First-principles data

[r²SCAN] Bi2Pt4Sb2Ti3(110) slab in I-42m, TiPt2Sb2 termination above Pt, from the bulk band edges: electron affinity χ = 3.95 eV
[r2SCAN+rVV10] Cs2Te2(100) slab in Pbam, Cs termination above Te: surface energy σ = 0.32 J/m^2
[r2SCAN+rVV10 with HSE06 band edges] Ba2GeSe2Te2 in P21/m, N_Se defect, in the growth that favours it most (remark: further charges may be stable): defect formation energy at mid-gap = 2.91 eV
[r2SCAN with HSE06 band edges] BaAgSF in P4/nmm, Sr on Ag's site, in the growth that favours it most (remark: further charges may be stable): defect formation energy at mid-gap = 2.04 eV
[r²SCAN] AsBePSi in I212121, small electron polaron (remark: no self-trapped carrier was found): trapping energy = 0.00 eV
[r2SCAN with HSE06 band edges] molybdenum(VI) oxide in Pna21, v_O defect, site 4a at 0.2 0.29 0.46, in the growth that favours it most (remark: further charges may be stable): formation energy in the +2 charge state with the Fermi level at the valence band maximum = -3.92 eV
[r²SCAN] CaGe2Pt(001) slab in Cmcm, CaGe2 termination above Ge: vacuum work function = 3.77 eV
[r2SCAN+rVV10 with HSE06 band edges] As2Se3 in Pnma, interstitial As, in the growth that favours it most (remark: further charges may be stable; The perfect crystal gains by a distortion that a defect or a carrier set off in another calculation, so it is probably unstable at 0 K, and these numbers are for the undistorted form): defect formation energy at mid-gap = 0.68 eV
[r2SCAN+U+rVV10] Br4MnSn in C2/m: net magnetic moment μ = 0.00 μB/atom
[r²SCAN] Ge4Pt3Sr2Zn(001) slab in P-4m2, a half-occupied layer of Sr termination above Ge: vacuum work function = 2.12 eV
[r²SCAN] 3C-silicon carbide, N interstitial migration, charge state +1, unpaired electrons: 2 (remark: If the spin changes on the way, to 0 unpaired electrons, the barrier in r2SCAN could be as low as 1.42 eV; If the spin changes on the way, to 0 unpaired electrons, the barrier in HSE06 could be as low as 1.19 eV; this method missed its lab check): 3D migration barrier = 2.69 eV
[r2SCAN with HSE06 band edges] O6SbScTi in P-31c, Nb_Ti defect: number of unpaired electrons in the +1 charge state = 0.00, number of unpaired electrons in the 0 charge state = 1, number of unpaired electrons in the -1 charge state = 0.00
[HSE] PbC2O4·2H2O(010) slab in Pnma, 2 O termination above CH2, from the bulk band edges: IP = 7.58 eV
[r²SCAN] wurtzite beryllia in P63mc, F_O–v_O pair (remark: F_O–v_O(-2) has rearranged away from the named sites): (−/2−) level relative to the valence band maximum = 7.47 eV
[r²SCAN] aluminum nitride, Ge_Al–N_i pair: (2+/+) level relative to the valence band maximum = 0.84 eV, (+/0) level relative to the valence band maximum = 1.35 eV, (0/2−) level relative to the valence band maximum = 3.90 eV
[r2SCAN+U] YTi0.5Al0.5O3 in Pnma, randomly substituted solid solution: cell volume per atom = 10.9 A^3/atom
[HSE] hafnon (hafnium orthosilicate), F_O–v_Si pair (remark: the host may rearrange around F_O–v_Si(+2); a lower state of F_O–v_Si(+2) may be missing; F_O–v_Si(+1) can rearrange into a lower defect; the host may rearrange around F_O–v_Si(+1); F_O–v_Si can rearrange into a lower defect): (2+/+) level relative to the valence band maximum = 1.30 eV, (2+/+) level's depth below the conduction band minimum = 5.94 eV
[HSE] Ba2Cu(BO3)2 in C2/m, (001) surface, ending in Ba over 2 O, from the bulk band edges: electron affinity χ = 0.90 eV
[r²SCAN] La0.5Y0.5ScO3 in Pnma, randomly substituted solid solution: mixing energy = 12.6 meV per atom, interaction parameter Ω = 0.252 eV per shared site, mass per unit volume = 5.36 g cm⁻³, unit-cell volume increase over the Vegard value = 0.3 %
[r2SCAN with HSE06 band edges] scheelite-type BaMoO4 in I41/a, La on Ba's site (remark: further charges may be stable): emission linewidth at room temperature for hole capture by the 0 charge state = 0.71 eV
[r²SCAN] GePtSe(100) slab in Pca21, GeSe termination above Pt: surface relaxation Δz of the outer Se atoms (relative to the slab center, outward positive) = 0.10 angstrom, surface relaxation Δz of the outer Ge atoms (relative to the slab center, outward positive) = -0.30 angstrom
[HSE] aluminum antimonide, Sb_Al defect: (2+/+) level relative to the valence band maximum = 0.56 eV, (2+/+) level's depth below the conduction band minimum = 1.20 eV, (+/0) level relative to the valence band maximum = 0.98 eV, (+/0) level's depth below the conduction band minimum = 0.78 eV
[r²SCAN] ordered In0.25Ga1.75O3 in P-1: heat of formation = -2.05 eV per atom
[HSE] orthorhombic sodium fluoroborate(100) slab, F termination above NaBF2, from the bulk band edges: IP = 11.37 eV